HgAuBi$_{2}$As$_{2}$ (Pm, No. 6) was studied in PET-OMat-S (machine-learned potential), where its E$_{f}$ equals 0.1 eV per atom.
W$_{5}$Al (P4/mmm, No. 123) was studied in DFT (PBEsol), where its E$_{f}$ equals 0.1 eV per atom.
Within DFT (PBEsol), Mg$_{2}$CdZn$_{3}$Te$_{6}$ (P3m1, No. 156) is found to have an E$_{f}$ of -0.5 eV per atom.
Within mBEEF, YScCTe (P6$_{3}$mc, No. 186) is found to have an E$_{f}$ of -1.0 eV per atom.
Hf3TiC2N2 (Pmm2) was studied in BEEF-vdW, where its E$_{f}$ equals -1.4 eV per atom.
Within PET-OMat-S (machine-learned potential), ordered Ga$_{0.5}$Al$_{0.5}$Bi (R3m, No. 160) is found to have an E$_{f}$ of 0.1 eV per atom.
Within DFT-LDA, Nb$_{2}$CdCl$_{6}$ (C2/m, No. 12) is found to have an E$_{f}$ of -1.6 eV per atom.
Within DFT-LDA, CaLaPdCu (F$\bar{4}$3m, No. 216) is found to have an E$_{f}$ of -0.4 eV per atom.
Within HSE06 hybrid DFT, Ti$_{2}$Ge (I4/mmm, No. 139) (remark: doubtful: it includes the strain energy of another functional's geometry) is found to have an E$_{f}$ of -0.6 eV per atom.
LiIrS2 (P-3m1) was studied in GAM, where its E$_{f}$ equals -0.5 eV per atom.
Within DFT (PBEsol), ordered AlP$_{0.75}$As$_{0.25}$ (R$\bar{3}$m, No. 166) is found to have an E$_{f}$ of -0.3 eV per atom.
Within HSE06 hybrid DFT, ordered In$_{0.75}$Ga$_{0.25}$Sb$_{0.25}$As$_{0.75}$ (Amm2, No. 38) is found to have an E$_{f}$ of -0.3 eV per atom.
Pt$_{4}$Mg$_{3}$In$_{5}$ (P$\bar{4}$3m, No. 215) was studied in DFT (PBEsol), where its E$_{f}$ equals -0.5 eV per atom.
Ta$_{2}$HfSiC$_{4}$ (P3m1, No. 156) was studied in OFR2, where its E$_{f}$ equals -0.1 eV per atom.
Within AM05, ordered Mg$_{0.5}$Zn$_{0.5}$S$_{0.5}$Se$_{0.25}$Te$_{0.25}$ (Pm, No. 6) (remark: doubtful: it includes the strain energy of another functional's geometry) is found to have an E$_{f}$ of -0.9 eV per atom.
Zr$_{2}$B (R$\bar{3}$m, No. 166) was studied in RPA@r2SCAN, where its E$_{f}$ equals -0.5 eV per atom.